First-principles data

According to r2SCAN, Ca2PtCd (space group Fm-3m) has a mass density of 6.84 g/cm3, a formation energy with respect to competing phases of 107 meV atom⁻¹, a crystal binding energy relative to isolated atoms of 3.33 eV/atom and a N(E<sub>F</sub>) of 0.67 per eV per atom.

According to r2SCAN+rVV10, cubic AlTi<sub>3</sub>N (space group Pm-3m, cubic) has a mass density of 4.43 g/cm3, a formation energy with respect to competing phases of 56 meV atom⁻¹, a crystal binding energy relative to isolated atoms of 5.72 eV/atom and a N(E<sub>F</sub>) of 0.78 per eV per atom.

According to optB86b-vdW, CdZnSe2 (space group R3m) has a mass density of 5.39 g/cm3 and a formation energy with respect to competing phases of 23 meV atom⁻¹.

According to r2SCAN, cubic CdAuSb (space group F-43m, cubic) has a mass density of 9.94 g/cm3, a formation energy with respect to competing phases of 8 meV atom⁻¹, a crystal binding energy relative to isolated atoms of 2.48 eV/atom and a N(E<sub>F</sub>) of 0.24 per eV per atom.